We ran HSE06 on Ni<sub>2</sub>Co<sub>3</sub>Fe<sub>3</sub> (Fmmm, orthorhombic) (at the lattice parameters of Fe<sub>3</sub>Co<sub>3</sub>Pd<sub>2</sub>) and found that its theoretical band gap is 0.00 eV.
When Zn<sub>3</sub>BeSe<sub>2</sub>Te<sub>2</sub> (Pmm2, orthorhombic) is calculated with revM11, the theoretical band gap is 6.89 eV.
We ran HSE06 on Ir<sub>3</sub>ZrGe<sub>2</sub>Si<sub>2</sub> (Pm, monoclinic) and found that its theoretical band gap is 0.00 eV.
When Cd<sub>2</sub>SrF<sub>6</sub> (C2/m, monoclinic) is calculated with HSE06, the theoretical band gap is 5.77 eV.
When 2H-tungsten diselenide (P6<sub>3</sub>/mmc, hexagonal) (strained +2.25% in shear between [1-100] and [11-20]) is calculated with GFN1-xTB (tight binding), the theoretical band gap is 1.35 eV. As measured, unstrained WSe2 (P63/mmc) has a band gap of 1.2 eV (indirect).
We ran HSE06 on Rh<sub>4</sub>Ti<sub>4</sub>Sb<sub>3</sub>As (P-43m, cubic) and found that its theoretical band gap is 1.55 eV.
When Mo<sub>3</sub>WSe<sub>3</sub>Te<sub>5</sub> (P3m1, trigonal) is calculated with rev-vdW-DF2, the theoretical band gap is 0.16 eV.
We ran rVV10 on C<sub>2</sub>H<sub>4</sub>Bi<sub>4</sub> (Cc, monoclinic) and found that its theoretical band gap is 0.47 eV.